Computed values

With rev-vdW-DF2, we obtain for solid Ba(C11H21N2)2 (C11H21N2 has SMILES CC(=CC(C)=NC(C)C)[N-]C(C)C) (molecular crystal, C2/c symmetry, primitive-cell Z = 2, hypothetical structure with the Sr analogue as template) (remark: this method missed its lab check on differences between like compounds; probably too high, as the crystal has no thermal expansion or disorder; a very soft mode may overstate the entropy and pressure) a sublimation entropy at 298 K and 1 bar of 284 J/(mol K).

With rev-vdW-DF2, we obtain for the sublimation 1/2 Al2(NMe2)4(Me)2(s) → AlC5H15N2(g) (ordered P21/c representation of a disordered molecular crystal, 4-formula-unit primitive cell, hypothetically packed as in the analogous Ga compound) (remark: this method missed its lab check on differences between like compounds; probably too high, as the crystal has no thermal expansion or disorder) a sublimation entropy at 298 K and 1 bar of 221 J/(mol K).

Calculations on the sublimation Ti2(C8H14NO2)2(OiPr)6(s) → Ti2(C8H14NO2)2(OiPr)6(g) (C8H14NO2 has SMILES COCCN=C(C)C=C(C)[O-]) (hypothetical molecular crystal built by substitution in the Zr analogue's structure, P-1, 1 f.u. in the primitive cell) with rev-vdW-DF2 (remark: this method missed its lab check on differences between like compounds; probably too high, as the crystal has no thermal expansion or disorder; a very soft mode may overstate the entropy and pressure) yield a sublimation entropy at 298 K and 1 bar of 326 J/(mol K).

With rev-vdW-DF2, we obtain for the sublimation Pb2(hmds)2(OiPr)2(s) → Pb2(hmds)2(OiPr)2(g) (molecular crystal, space group P-1, 1 formula unit per primitive cell) (remark: this method missed its lab check on differences between like compounds; probably too high, as the crystal has no thermal expansion or disorder) a sublimation entropy at 298 K and 1 bar of 256 J/(mol K).